First-principles data

(101) surface of α-cristobalite SiO2 with 4.9 Q³ silanols/nm², band of the wag of CH2 bonded to C and N (one mode per cell) at the reacting site before the step O-Hf(NEtMe)(OH)2* + H2O → O-Hf(OH)3* + HNEtMe (earlier: Hf(NEtMe)4 binds at O-H and loses NEtMe as HNEtMe, then H2O replaces the grafted group's NEtMe with OH, releasing HNEtMe (twice)), cell covering 1.6 square nanometres; r2SCAN+rVV10 (remark: such values missed their lab check in r2SCAN+rVV10); harmonic vibrational frequency: 1370 cm^-1
H/Si(100)-(2×1) at 1 ML coverage (one H on each dimerized Si), band of the torsion of CH3 bonded to C (2 modes per cell) at the reacting site after the step Si-H* + Mo(NtBu)2(NMe2)2 → Si-Mo(NtBu)2(NMe2)* + HNMe2, cell covering 1.2 square nanometres; GGA-PBEsol (remark: the product may have lower forms); mean harmonic wavenumber weighted by IR intensity: 269 cm^-1
hexagonal La2O3 (space group P-3m1), Al on La's site next to N on O's site, charge +4, at a 4-fold site of O, C1 symmetry, local vibrational mode: the 6th highest of 6; r²SCAN (remark: its lab check passed, but had no case like this); harmonic frequency: 655 cm^-1; ν̃_harm (¹⁴N → ¹⁵N at the defect's N): 652 cm^-1
β-Si3N4(0001) with 6.0 NH2/nm² and 6.0 NH/nm², band of the antisymmetric N-H stretch of weakly hydrogen-bonded NH2 bonded to Si (one mode per cell) at the reacting site before the step N-H* + SiHCl3 → N-SiHCl2* + HCl, cell covering 1.5 square nanometres; rev-vdW-DF2 (remark: such values missed their lab check in r2SCAN+rVV10); harmonic vibrational frequency: 3492 cm^-1
hydroxyl-terminated α-Al2O3(0001) (15.3 μ-OH/nm²), band of the skeletal bend at CH bonded to two C (mixed with the C-C stretch of CH bonded to two C; skeletal bend at C bonded to two C and Si; the 2nd highest in wavenumber of 4 such; one mode per cell) at the reacting site after the step O-H* + SiPh(OMe)3 → O-SiPh(OMe)2* + MeOH, cell covering 1.4 square nanometres; r2SCAN+rVV10 (remark: such values missed their lab check in r2SCAN+rVV10; the product may have lower forms); harmonic vibrational frequency: 1017 cm^-1; harmonic band position after H → D exchange: 974 cm^-1
a-InGaZnO4 surface at a coverage of 6.9 OH/nm², band of the O-H stretch of hydrogen-bonded OH bonded to two Zn (one mode per cell) at the reacting site after the step O-SiH2(NEt2)* + H2O → O-SiH2(OH)* + HNEt2 (earlier: SiH2(NEt2)2 binds at O-H and loses NEt2 as HNEt2), cell covering 1.2 square nanometres; rev-vdW-DF2 (remark: such values missed their lab check in r2SCAN+rVV10; one small patch, and a learned potential made the glass; the product may have lower forms); harmonic vibrational frequency: 3493 cm^-1
pristine W(110), band of the skeletal bend at CH bonded to two C and Ru (the lower in wavenumber of 2 such; 2 modes per cell) at the reacting site after the step RuCp2 → Ru(C5H5)* + C5H5*, cell covering 1.1 square nanometres; rev-vdW-DF2 (remark: such values missed their lab check in r2SCAN+rVV10; the product may have lower forms); mean harmonic wavenumber weighted by IR intensity: 566 cm^-1
hydroxylated monoclinic HfO2(-111), with 2.3 terminal OH and 2.3 bridging OH per nm², band of the torsion of OH bonded to Hf (mixed with the motion of the slab's own bonds; one mode per cell) at the reacting site before the step O-H* + Si2Cl6 → O-Si(SiCl3)Cl2* + HCl (SiCl3 = trichlorosilyl), 1.3 nm² cell; GGA-PBEsol (remark: such values missed their lab check in r2SCAN+rVV10; less sure, as it couples to atoms that were held); harmonic vibrational frequency: 553 cm^-1
hafnon (HfSiO4), Si–Si complex (Si_Hf–Si_Hf), charge +3, C1 symmetry, local vibrational mode: the highest of 4 found about its light atoms, in a phonon gap; HSE06 at r2SCAN's lattice (remark: its lab check passed, but had no case like this; further local modes may be missing); harmonic frequency: 768 cm^-1
bixbyite In2O3 (space group Ia-3), Si–vacancy complex (Si_In–V_O), charge +3, C1 symmetry, local vibrational mode: the 2nd highest of 4; r²SCAN (remark: its lab check passed, but had no case like this); harmonic frequency: 815 cm^-1; harmonic vibrational frequency with silicon-30 substituted for the defect's silicon-28 atom: 807 cm^-1
pristine Ir(111), band of the antisymmetric deformation of CH3 bonded to N (mixed with the umbrella of CH3 bonded to N; the higher in wavenumber of 2 such; 16 modes per cell) at the reacting site after the step Hf(NMe2)4 → Hf(NMe2)3* + NMe2*, cell covering 1.0 square nanometres; GGA-PBEsol (remark: such values missed their lab check in r2SCAN+rVV10; the product may have lower forms); mean harmonic wavenumber weighted by IR intensity: 1405 cm^-1
(10-10) surface of AlN with one OH group bonded to each outermost aluminum and one hydrogen atom to each outermost nitrogen, band of the antisymmetric C-H stretch of CH3 bonded to Si (6 modes per cell) at the reacting site after the step O-H* + SiMe3(NMe2) → O-SiMe3* + HNMe2, cell covering 0.9 square nanometres; r2SCAN+rVV10 (remark: the product may have lower forms); mean harmonic wavenumber weighted by IR intensity: 3084 cm^-1; anharmonic vibrational frequency in the Morse approximation: 2957 cm^-1; harmonic band position after H → D exchange: 2280 cm^-1